First-principles data

crystal & space group & theory & result \\
\hline
beta-P$_2$Zn & - & r2SCAN meta-GGA & number of 3d electrons per zinc atom in filled states 10; occupied Zn 3d band centre relative to the VBM -7.32 eV; number of 3p electrons per phosphorus atom in filled states 3.8; occupied P 3p band centre relative to the VBM -4.06 eV \\
Ba$_2$O$_6$SrTe & No. 225 & r2SCAN meta-GGA & number of 2p electrons per oxygen atom in filled states 5.2; occupied O 2p band centre relative to the VBM -1.71 eV \\